Li$_{2}$O$_{6}$TaV [R3] (+3% strain along the [0001] axis, no transverse cell relaxation) was studied in PBE, where its directionally averaged hole effective mass (harmonic mean) equals 1.925 m_e, its elastic strain energy equals 5.338 meV atom⁻¹ and its uniaxial stress (tension positive) equals 5.755 GPa.